Simulation summary

When a Pt atom (bonded to 5 C, and to N of the surface) of intact adsorbed Pt(MeCp)Me3 on beta-Si$_3$N$_4$ (0001) (clean surface) (coverage 0.67 × 10¹⁴ cm⁻²) is calculated with r2SCAN ΔSCF on r2SCAN+rVV10 geometries (remark: its lab check passed, but had no case like this; the surface is metastable, as it has a lower form; partly dissociated, with a bond stretched by over 18%; its calibration, in a metal, may not carry over; at best metastable, as a reacted form is lower; less sure for a transition metal in a compound), the BE(Pt 4f7/2) relative to E$_{vac}$ of the surface prior to adsorption (single-line experimental calibration) is 79.63 eV. When an In dangling bond (backed by two As and one O) near the interface of Al2O3 on In-terminated InAs(001) (0.5 Å into the InAs from interface 2, the lower cation-terminated (001) face of InAs against Al2O3) is calculated with HSE06 (remark: one site in one model; this method missed its lab check), the isotropic 115In hyperfine parameter at the most spin-polarized atom in charge state 0 is 5903.7 MHz. When a Hf–H defect pair ($\mathrm{Hf_{Al}}$–$\mathrm{H_{i}}$) in wurtzite AlN (P6$_3$mc, No. 186) (global-minimum configuration found for each charge state) is calculated with HSE06 (remark: a charge isn't stable at this strain; not checked against measurements), the change in defect formation energy at +2% biaxial strain in the (001) plane for charge state -1, with the Fermi level at the VBM is -646 meV. We ran PBEsol on r2SCAN geometries on $\mathrm{Li_{i}}$ migration in Nb (Im-3m, No. 229) (remark: not checked against measurements) and found that its highest saddle-point energy along the Li diffusion path relative to bulk Li is 3.59 eV. We ran HSE06 on single hydrogen atom at an oxygen vacancy site in amorphous Ga-Sn-Zn oxide, cation ratio Ga:Sn:Zn = 1:2:4 (remark: a learned potential made the glass; not checked against measurements; leaves out levels buried in the valence band; some of its traps are shallow in r2SCAN, and may ionise in a larger cell) and found that its site-to-site standard deviation of the filled Kohn-Sham defect level, q = -1 is 0.29 eV. When the band of the skeletal bend at C bonded to As and three C (mixed with the rock of CH3 bonded to C; the lower in wavenumber of 2 such; 2 modes per cell) at the reacting site after the step AsH2C(CH3)3(g) → AsHC(CH3)3* + H* (at two bonded surface atoms (bare Al and bare As)) on clean (110) surface of AlAs (1.4 nm² surface cell) is calculated with r2SCAN+rVV10 (remark: not checked against measurements; the product may have lower forms), the IR band intensity per simulation cell (electric field along the surface normal) is 0.1 km/mol. When an ordered monolayer of the phosphonic acid C11H23O3P (R-PO(OH)2 → RPO3H* + ½ H2, R = undec-10-enyl) on (111) face of bare aluminum (4.15 molecules/nm², 2 per cell) is calculated with BEEF-vdW on rev-vdW-DF2 geometries (remark: this kind of calculation missed its lab check; such changes were mostly too negative; a thicker slab binds a little more weakly), the work function shift relative to the uncoated surface is -1.38 eV. We ran PBEsol on r2SCAN geometries on interstitially incorporated P in amorphous Ti$_{35}$Al$_{15}$N$_{50}$ (atom relaxed after insertion at the largest voids, unweighted mean over sites) (remark: the same calculation in r2SCAN missed its lab check; a learned potential made the glass; other atoms move most in some hops; some hops don't start from their lowest state; single hops understate the barrier to diffusion) and found that its single-hop diffusion barrier, easiest hop is 1.25 eV and its solution energy at the transition state of the lowest-barrier hop (bulk P reference) is 1.19 eV. When a dangling bond on an N atom bonded to three Ga, near the Al$_2$SiO$_5$–GaN(0001) interface (1.1 Å into the GaN from interface 2, the N face, (000-1), of GaN against Al2SiO5, total charge +1, reaction: among the atoms of N-H + H on an anion, a step that breaks N-H and O-H and forms N-H and O-H) is calculated with HSE06 (remark: one path at one site in one model; the reactants have a lower arrangement; not checked against measurements), the energy of the initial configuration referenced to the lone neutral dangling bond, a free H$_2$ molecule and a hole at the GaN VBM is -4.35 eV. When Pd segregated to the coincidence interface between Ru(0001) and O-terminated alpha-quartz SiO$_2$(0001) (1 solute per 0.82 nm², 13:4 surface unit cell match, twist angle 13.9°, SiO$_2$ strain -0.9% and -0.9%) is calculated with RPBE (remark: not checked against measurements; an idealized interface, with no sites tried inside the SiO2), the ΔE$_{seg}$ for the most stable segregation site, bulk Ru substitutional reference (negative = attractive) is -0.76 eV. When interstitially incorporated Y in amorphous Ru$_{46}$W$_{28}$N$_{26}$ (atom relaxed after insertion at the largest voids, unweighted mean over sites) is calculated with r2SCAN (remark: not checked against measurements; a learned potential made the glass; the glass settled further at some sites; an estimate, as the glass settled further at some sites), the E$_{sol}$ (ref. bulk Y) is -2.03 eV. When the band of the bend of OH bonded to Hf and Si (one mode per cell) at the reacting site before the step O-HfCl3* + glycol → O-HfCl2(OCH2CH2OH)* + HCl (earlier: HfCl4 binds at O-H and loses Cl as HCl) on α-cristobalite SiO$_2$(101) slab bearing 4.9 single silanols (≡Si-OH) per square nanometer of surface (1.6 nm² surface cell) is calculated with PBEsol (remark: not checked against measurements), the IR band intensity per simulation cell (electric field along the surface normal) is 110 km/mol. When an In atom (neighbours O at 2.07, 2.09, 2.10, 2.11 and 2.33 Å; nearest metal Ga at 2.99 Å; 2.66 Å from the defect) at interstitial H (charge +1; as a hydroxyl; nearest metals Ga at 2.3 Å, In at 2.4 Å, Ga at 2.5 Å, In at 2.7 Å and Ga at 2.8 Å) in amorphous indium-gallium oxide (1:5 In:Ga) is calculated with LAK on r2SCAN geometries (remark: such values missed their lab check, which had only other elements; a learned potential made the glass), the ¹¹⁵In quadrupolar coupling constant C_Q is 217 MHz and the asymmetry parameter of the nuclear quadrupole interaction is 0.32. We ran HSE06 on r2SCAN geometries on an O atom (bonded to 3 In; to 4 In without the defect; 3.65 Å from the defect) at interstitial H (charge -1; as a hydroxyl; nearest metals In at 2.7 Å, In at 2.7 Å, In at 2.9 Å, In at 3.3 Å and In at 3.3 Å) in amorphous indium-zinc oxide (5:1 In:Zn) (remark: such values missed their lab check; a learned potential made the glass; metals trap two of the electrons, and in HSE06 such forms are almost never as stable as charge +1; includes a lasting rearrangement of the glass) and found that its ¹⁷O QCC (C_Q) is 6.44 MHz. When tetragonal (P42/nmc) ZrO2 with Y on 6.25% of the cation sites and W on 3.12% of the cation sites (stress-free, one quasi-random Zr29Y2WO64 cell) is calculated with r2SCAN+rVV10, the average Born effective charge of Y is 4.02 e, the average Born effective charge of Zr is 5.45 e, the average Born effective charge of W is 6.17 e and the average Born effective charge of O is -2.69 e. When the recoil ejection of HfCl4 from the surface of bare a-HfO$_2$ modified by 2:1 Cl-for-O replacement (5.0/nm²) (one trajectory at a recoil energy of 2.581 eV, collective outward-normal kick to HfCl$_4$ including bridging ligands, 1 Hf-O, 1 Hf-Cl and 1 Cl-Hf surface bonds, Hf 1.94 Å below the highest atom, 1.19 nm² cell, 0 K) is calculated with r2SCAN molecular dynamics (remark: may be off, as the trajectory didn't conserve energy well; a learned potential made the glass), the greatest atomic displacement in the substrate at the instant the recoiling HfCl$_4$ escapes is 0.70 angstrom. When an F atom (in F5W; bonded to W; F-W 1.85 Å; one of 3 alike) of reacted WF6 (split into F5W (on Ge and Si) and F (on Si)) on Si$_{0.5}$Ge$_{0.5}$(100)-p(2×2) (clean, asymmetric-dimer model) (coverage 0.82 × 10¹⁴ cm⁻²) is calculated with r2SCAN on r2SCAN+rVV10 geometries (remark: one random arrangement of the alloy; other products may be lower), the Bader atomic charge q(F) in the electronic ground state is -0.59 e and the full span of initial-state F 1s XPS shifts within the set of like atoms (highest − lowest) is 0.27 eV. We ran r2SCAN+rVV10 on rev-vdW-DF2 geometries on an ordered monolayer of the carboxylic acid C12H25NO2 (R-COOH → RCOO* + H*, R = 11-aminoundecyl, H* on a surface anion) on bare Cu2O(111) (3.23 molecules per nm², 1 per cell) (remark: not checked against measurements; a non-stoichiometric surface may be more stable; protons moved, so the layer isn't quite the equation's product; includes a rearrangement of the surface) and found that its energy of reaction per attached molecule starting from the unfunctionalised substrate and the gas (negative if downhill) is -2.49 eV. We ran PBEsol ΔSCF on r2SCAN+rVV10 geometries on a C atom (bonded to 2 F and C, and to O of the surface) of intact adsorbed hexafluorobutadiene on bare MgO(100) surface (coverage 0.71 × 10¹⁴ cm⁻²) (remark: its lab check passed, but had no case like this; at best metastable, as a reacted form is lower; less sure, as electrons probably drifted into a level that the hole pulls down) and found that its BE(C 1s) relative to E$_{vac}$ of the surface prior to adsorption (single-line experimental calibration) is 295.06 eV. We ran DD-PBE0 on HSE06 geometries on a C–P defect pair ($\mathrm{C_{N}}$–$\mathrm{P_{Si}}$) in sinoite (Si$_2$N$_2$O) (charge -1, spin 1/2, about C1 symmetry, nucleus: N with 2 Si at 1.72 to 1.73 Å and 1 P at 1.74 Å, 1.74 Å from the atom with the most spin) (remark: this charge is never the stable one) and found that its ¹⁴N isotropic hyperfine coupling constant is 23.4 MHz, its ¹⁴N anisotropic hyperfine constant b (A∥ = a + 2b) is 1.58 MHz, its ¹⁴N NQCC is -3.01 MHz and its N↑ − N↓ in the atom's Voronoi cell is 0.040 electrons. We ran LAK on r2SCAN geometries on an O atom (bonded to 1 In and 2 Ga at 1.86 to 2.21 Å) in a-InGaZnO (In:Ga:Zn = 1:2:1) (defect-free, melt-quenched sample 6) (remark: such values missed their lab check; a learned potential made the glass) and found that its ¹⁷O QCC (C_Q) is 4.25 MHz. When a bilayer of PtSSe (S-Pt-Se from the bottom) on PtSSe (Se-Pt-S from the bottom) sliding from AcB CaB to AcB AbC stacking (stacking written from the bottom layer up, anion sites capitalized) is calculated with rev-vdW-DF2 (remark: not checked against measurements; sensitive to the choice of valence shells), the interlayer binding energy is 22.19 meV Å⁻², the energy barrier for interlayer sliding is 29.23 meV per unit cell, the interlayer slip barrier per unit interface area is 2.565 meV Å⁻² and the maximum interfacial shear stress between the sliding layers is 620 MPa. When the reaction Si-O + HBr → Si-Br + H-O of one molecule with one Si-O bond in BPSG (Si$_{28}$B$_6$P$_4$O$_{75}$ model, Si:B:P = 14:3:2) (one bond selected for low E$_{TS}$, r = 1.62 Å, CN(attacked Si) = 4 O, CN(leaving O) = 2 Si, θ(Si–O–Si) = 137°) is calculated with r2SCAN+rVV10 (remark: not checked against measurements; the glass is a bond-switching model), the initial-state energy (molecule next to the bond) referenced to the free gas and the bare glass is -0.40 eV. When S on O's site in HfZrO4 (Pc) (on the O site with 2 Hf + 2 Zr neighbours at a mean 2.19 Å, net spin 0 μB at charge +6 and 1 μB at charge +5) is calculated with HISS (remark: it has rearranged away from the named sites; one charge is never the lowest (negative U); an unsure charge correction; a lower structure may be missing; such values missed their lab check), the PL band width W(0 K) for electron capture by the +6 state is 0.42 eV.